- cubic CoSi2 (#225), fluorite structure, under hydrostatic tensile loading: r²SCAN distance between the Co-Si neighbours that the load stretches most (at 0% mean linear strain) 2.300 Å, distance between the Co-Si neighbours that the load stretches most (at 0.8% mean linear strain) 2.319 Å, distance between the Co-Si neighbours that the load stretches most (at 2% mean linear strain) 2.346 Å, distance between the Co-Si neighbours that the load stretches most (at 4% mean linear strain) 2.393 Å, distance between the Co-Si neighbours that the load stretches most (at 6% mean linear strain) 2.439 Å, distance between the Co-Si neighbours that the load stretches most (at 8% mean linear strain) 2.485 Å